Computed values

With r2SCAN+rVV10, we obtain for an unsupported 8-cation-layer Hf0.5Zr0.5O2 (110) slab cleaved from the monoclinic P21/c phase (Hf and Zr in alternate planes, with 3 HCl taken up on each face per 38 Å² cell) (remark: not checked against measurements; sensitive to the arrangement of H) a mean bond length in cation layer 1 (counted from the face with the higher vacuum level) of 2.213 Å, a mean bond length in cation layer 2 (counted from the face with the higher vacuum level) of 2.156 Å, a mean bond length in cation layer 3 (counted from the face with the higher vacuum level) of 2.137 Å, a mean bond length in cation layer 4 (counted from the face with the higher vacuum level) of 2.136 Å, a mean bond length in cation layer 5 (counted from the face with the higher vacuum level) of 2.137 Å and a mean bond length in cation layer 6 (counted from the face with the higher vacuum level) of 2.136 Å.